Simulation summary

When KZn13 in Fm-3c is calculated with r²SCAN, the G-modulus is 62 GPa and the elastic modulus (E) is 146 GPa.
When orthorhombic Cd<sub>3</sub>Zn<sub>2</sub>TeSe<sub>4</sub> in #44 is calculated with r2SCAN+rVV10, the G-modulus is 19 GPa and the elastic modulus (E) is 51 GPa.
We ran r²SCAN on Pa3Ge2 in P4/mbm and found that its G-modulus is 56 GPa and its elastic modulus (E) is 145 GPa.
When hexagonal WN<sub>2</sub> (tungsten dinitride) in #187 is calculated with r²SCAN, the G-modulus is 241 GPa and the elastic modulus (E) is 597 GPa.
We ran r²SCAN on trigonal LiSiS in #164 and found that its G-modulus is 32 GPa and its elastic modulus (E) is 80 GPa.
We ran r2SCAN+U on tetragonal Cs<sub>2</sub>NiO<sub>2</sub> (cesium nickel oxide) in #139 and found that its G-modulus is 10 GPa and its elastic modulus (E) is 27 GPa.
We ran r²SCAN on LiY3C in Pm-3m and found that its G-modulus is 36 GPa and its elastic modulus (E) is 91 GPa.
We ran r2SCAN+rVV10 on orthorhombic RbZnBrCl<sub>2</sub> in #62 and found that its G-modulus is 6 GPa and its elastic modulus (E) is 17 GPa.
We ran r²SCAN on monoclinic Ag<sub>2</sub>HgP<sub>8</sub> (silver mercury phosphide) in #14 and found that its G-modulus is 26 GPa and its elastic modulus (E) is 68 GPa.
We ran r2SCAN+rVV10 on monoclinic AgBi<sub>8</sub>Cu<sub>7</sub>O<sub>8</sub>Se<sub>2</sub>S<sub>6</sub> in #6 and found that its G-modulus is 34 GPa and its elastic modulus (E) is 91 GPa.
When cubic Ti<sub>7</sub>TaC<sub>8</sub> (titanium tantalum carbide) in #225 is calculated with r²SCAN, the G-modulus is 208 GPa and the elastic modulus (E) is 498 GPa.
When monoclinic Ag<sub>2</sub>Ni<sub>4</sub>MnFePd<sub>2</sub>(PO<sub>4</sub>)<sub>6</sub> in #5 is calculated with r2SCAN+U, the G-modulus is 50 GPa and the elastic modulus (E) is 133 GPa.